DFT results

Crystal  System  Functional  Remark  ⁷¹Ga QCC (C_Q) [MHz]
amorphous indium gallium oxide with an atomic In:Ga ratio of 1:5  Ga atom (bonded to 4 O; 2.81 Å from the defect) at interstitial H (charge -1; as H on metal; nearest metals In at 1.8 Å, In at 2.0 Å, Ga at 2.8 Å, Ga at 2.8 Å and In at 3.2 Å)  HSE06 on r2SCAN geometries  such values missed their lab check; a learned potential made the glass; usually not the lowest form at this charge; includes a lasting rearrangement of the glass  -18.9